| compound | symmetry | method | bulk modulus [GPa] |
|---|---|---|---|
| Zr4Si3GeTe2Se2 | Fmm2, orthorhombic | DFT-PBEsol | 93 |